formula, case, theory, remark, result
gaseous RuH2, name: ruthenium dihydride, PBE0-D3(BJ)//ωB97X-D3(BJ), "the singlet is spin-contaminated, so the true gap is probably about twice this", ΔE(triplet → singlet) excluding zero-point energy 0.35 eV
amorphous oxide of Ga and Zn in the atomic ratio 1:5, "Zn atom (bonded to 2 O and 1 H; to 3 O without the defect; 1.75 Å from the defect) at an O vacancy holding one H (charge -1; as H on metal; the missing O was bonded to 4 Zn; nearest metals Zn at 1.8 Å, Zn at 1.8 Å, Zn at 2.2 Å, Zn at 2.7 Å and Zn at 3.3 Å)", DFT (r2SCAN), "such values missed their lab check; a learned potential made the glass; metals trap two of the electrons, and in HSE06 such forms are almost never as stable as charge +1; the sign means little, as η is near 1", zinc-67 quadrupolar coupling C_Q -43.8 MHz; asymmetry parameter of the nuclear quadrupole interaction 0.94
clean Rh(111) surface, "C atom (in C4MoO4; bonded to O and Mo, and to Rh of the surface) of reacted Mo(CO)6 (split into C4MoO4 (on Rh) and 2 × CO (on Rh)), adsorption density 1.01 nm⁻²", r2SCAN on r2SCAN+rVV10 geometries, other products may be lower, "Q_Bader of C (ground state) 0.75 e; Bader charge on core-ionised C, counting the hole's positive charge 0.08 e; ΔN_Bader of the adsorbate (core-hole state minus ground state, overestimates charge transfer) 0.98"
Hf2Si2O5N2 glass, "reaction Si-O + H2O → Si-OH + H-O of one molecule with one Si-O bond, one representative 1.59 Å Si–O bond in a 129° Si–O–Hf linkage, with 4 O ligands on the attacked Si and 1 Si and 1 Hf on the leaving O", transition-state theory on r2SCAN+rVV10, not checked against measurements; a learned potential made the glass; other bonds change too; the search is unsure in glasses with a metal; the attacked bond doesn't fully break; no tunnelling or back reaction, "log₁₀ k_eff (effective rate per bond in s⁻¹, equilibrium with 1 bar gas, 400 °C) -10.5; log₁₀ k_eff (effective rate per bond in s⁻¹, equilibrium with 1 bar gas, 900 °C) -4.1"
loss of Cl⁻ from gaseous NbF2Cl⁻ to give NbF2, -, ωB97M-V//ωB97X-D3(BJ), not checked against measurements; a ground state's spin is unsure, ΔE of dissociation at 0 K 2.13 eV
the Cu vacancy on fcc Cu(311), ideal cut, DFT (PBEsol), not checked against measurements, E_f (relative to bulk) 0.31 eV
α-PbO2-type TiO2 with 1 Zr for Ti in 8 formula units, stress-free, DFT-LDA, the same calculation in r2SCAN+rVV10 missed its lab check; these methods wrongly put other TiO2 phases below rutile; the α-PbO2-type cell's phonons weren't tested, E_rel (rutile reference) -49.3 meV per formula unit
gaseous AsH2Et⁺, "doublet, cation of: ethylarsine", ωB97X-D3(BJ), -, As–H interatomic distance (central atom to ligand) 1.498 Å; As–C interatomic distance (central atom to ligand) 1.931 Å; C–As–H valence angle 112 degrees; H-As-H bond angle 107 degrees